{"compound": "CoFe2Mn", "space_group": "P3m1", "method": "GGA-PBE", "density of states within about 0.2 eV of the Fermi energy [states/eV per atom]": 1.310, "average Fermi velocity [10⁵ m/s]": 2.855}
{"compound": "B1 yttrium antimonide", "system": "(001) facet, slab thickness = 6.1 Å", "method": "GGA-PBE", "remark": "doubtful", "density of states within about 0.2 eV of the Fermi energy [states/eV per atom]": 0.092}
{"compound": "NaCl-type lutetium bismuthide", "system": "(001) facet, slab thickness = 6.2 Å", "method": "revPBE", "remark": "doubtful", "density of states within about 0.2 eV of the Fermi energy [states/eV per atom]": 0.092}
{"compound": "LaAuSb2", "space_group": "P4/nmm", "method": "LDA", "density of states within about 0.2 eV of the Fermi energy [states/eV per atom]": 0.290}
{"compound": "CoPdGe2", "space_group": "Pmn21", "system": "(100) surface, 8.5 Å film", "method": "GGA-PBEsol", "density of states within about 0.2 eV of the Fermi energy [states/eV per atom]": 0.616}
{"compound": "beta-tungsten monoboride", "system": "(001) facet, slab thickness = 9.3 Å", "method": "GGA-PBE", "density of states within about 0.2 eV of the Fermi energy [states/eV per atom]": 0.597}
{"compound": "Ag3Au", "system": "(0001) slab, ~7 Å thick, outermost Ag replaced by In", "method": "GGA-PBEsol", "remark": "doubtful", "density of states within about 0.2 eV of the Fermi energy [states/eV per atom]": 0.412}
{"compound": "petříčekite (copper diselenide)", "method": "GGA-PBEsol", "density of states within about 0.2 eV of the Fermi energy [states/eV per atom]": 0.495}
{"compound": "MnCu", "space_group": "R-3m", "system": "(10-10) surface, 5.6 Å film", "method": "GGA-PBEsol", "remark": "doubtful", "density of states within about 0.2 eV of the Fermi energy [states/eV per atom]": 1.305}
{"compound": "AuTlP2", "space_group": "R3m", "method": "r²SCAN", "density of states within about 0.2 eV of the Fermi energy [states/eV per atom]": 0.571, "average Fermi velocity [10⁵ m/s]": 6.239}
{"compound": "ordered ReSi0.5Ge0.5", "space_group": "P21", "method": "GGA-PBEsol", "density of states within about 0.2 eV of the Fermi energy [states/eV per atom]": 0.688}
{"compound": "Pd2LaSb2", "space_group": "P4/nmm", "system": "(100) facet, slab thickness = 4.6 Å", "method": "r²SCAN", "density of states within about 0.2 eV of the Fermi energy [states/eV per atom]": 0.515}
{"compound": "TiMoN", "space_group": "I41md", "method": "GGA-PBEsol", "density of states within about 0.2 eV of the Fermi energy [states/eV per atom]": 0.813}
{"compound": "silver (Ag)", "system": "(001) slab, ~12 Å thick, outermost Ag replaced by Cu", "method": "LDA", "density of states within about 0.2 eV of the Fermi energy [states/eV per atom]": 0.284}
{"compound": "protactinium dicarbide (PaC2)", "space_group": "I4/mmm", "system": "(001) facet, slab thickness = 15.2 Å", "method": "r²SCAN", "density of states within about 0.2 eV of the Fermi energy [states/eV per atom]": 0.930}
{"compound": "CoAuSi2", "space_group": "Pmn21", "system": "(010) surface, 11.0 Å film", "method": "GGA-PBE", "density of states within about 0.2 eV of the Fermi energy [states/eV per atom]": 0.349}
{"compound": "WMoSi4", "space_group": "C2/m", "system": "(100) surface, 8.1 Å film", "method": "GGA-PBEsol", "density of states within about 0.2 eV of the Fermi energy [states/eV per atom]": 0.533}
{"compound": "CuLaSbO", "space_group": "P4/nmm", "system": "(100) facet, slab thickness = 4.1 Å", "method": "GGA-PBE", "density of states within about 0.2 eV of the Fermi energy [states/eV per atom]": 0.781}
{"compound": "MnP-type platinum silicide", "system": "(010) facet, slab thickness = 3.6 Å", "method": "GGA-PBEsol", "density of states within about 0.2 eV of the Fermi energy [states/eV per atom]": 0.627}
{"compound": "Sn2ZnPt", "space_group": "P-3m1", "system": "(10-10) facet, slab thickness = 15.2 Å", "method": "GGA-PBE", "density of states within about 0.2 eV of the Fermi energy [states/eV per atom]": 0.424}
{"compound": "β-tin silicon", "system": "(001) facet, slab thickness = 22.4 Å", "method": "r²SCAN", "density of states within about 0.2 eV of the Fermi energy [states/eV per atom]": 0.343}
{"compound": "HfSn", "space_group": "P213", "system": "(001) surface, 8.4 Å film", "method": "GGA-PBEsol", "density of states within about 0.2 eV of the Fermi energy [states/eV per atom]": 0.754}
{"compound": "Li3Ag", "space_group": "Fm-3m", "system": "(110) surface, 9.1 Å film", "method": "GGA-PBEsol", "remark": "doubtful", "density of states within about 0.2 eV of the Fermi energy [states/eV per atom]": 0.383}
{"compound": "SnNbS2Se2", "space_group": "Pm", "system": "two-dimensional (2D) nanosheet, 1-layer slab", "method": "PBE+D3(BJ)", "density of states within about 0.2 eV of the Fermi energy [states/eV per atom]": 0.390}